* YPd5Al4 in No. 123, under uniaxial strain of -0.75% in the [100] direction: r2SCAN+SOC (remark: doubtful) density of states within about 0.2 eV of the Fermi energy 0.373 states/eV per atom